Computed values

Formula & Symmetry & Functional & Result \\
\hline
tetragonal CsNa3Li12Ge4O16 & I4/m & r2SCAN meta-GGA & rms displacement at 298 K (Cs, c) 0.098 Å; rms displacement at 298 K (Cs, perpendicular to c) 0.100 Å; rms displacement at 298 K (Na, c) 0.149 Å; rms displacement at 298 K (Na, perpendicular to c) 0.156 Å; rms displacement at 298 K (Li, c) 0.106 Å; rms displacement at 298 K (Li, perpendicular to c) 0.117 Å \\
tetrarooseveltite (bismuth arsenate) & - & r2SCAN meta-GGA & rms displacement at 298 K (Bi, c) 0.095 Å; rms displacement at 298 K (Bi, perpendicular to c) 0.090 Å; rms displacement at 298 K (As, c) 0.074 Å; rms displacement at 298 K (As, perpendicular to c) 0.064 Å; rms displacement at 298 K (O, c) 0.092 Å; rms displacement at 298 K (O, perpendicular to c) 0.091 Å \\